Calculated properties

* ZrNb2MnFe4 (space group R3m), (01-12) surface: DFT-r2SCAN surface energy 2.43 J/m^2
* mullite-type Bi2Fe4O9(110) surface: r²SCAN+U surface energy 0.95 J/m^2